## Cd3Zn2Se3TeS (space group Cm)
PET-OMat-S (machine-learned potential) results
enthalpy of formation: -0.60 eV/atom